First-principles data

When an O atom (neighbours Ga at 1.89 Å (which has 4 O), In at 2.12 Å (3 O), In at 2.15 Å (5 O); 3.39 Å from the defect) at an O vacancy (charge 0; the missing O was bonded to 2 In and 2 Zn; nearest metals In at 1.5 Å, Zn at 2.3 Å, In at 2.3 Å, Zn at 3.3 Å and Ga at 3.4 Å) in amorphous InGaZnO4 of low density (5.24 g/cm³) (1 eV broadening, energy scale calibrated to ZnO's measured peak) is calculated with r2SCAN with half a core hole (remark: such values missed their lab check; a learned potential made the glass), the O K-edge absorption onset at a cross section of 0.25 Mb is 530.92 eV, the center of gravity of the O K-edge absorption from 528 to 548 eV is 538.26 eV, the 1st peak energy in O K-XANES (of 3 peaks) is 533.2 eV, the hν at the 2nd of 3 O K-edge absorption maxima is 536.8 eV and the oxygen K-edge NEXAFS peak position (3rd peak out of 3) is 542.0 eV.